Calculated properties

formula	space group	system	method	average C–Hf bond length over 4 bonds to the defect C [Å]	total spin magnetic moment [μ_B]
o-hafnium(IV) oxide	Pca2_1, no. 29	substitutional carbon impurity at the oxygen site adjacent to an oxygen vacancy defect, C1-symmetric defect at the 4-fold O site, q = -2	DFT-r2SCAN	2.111	0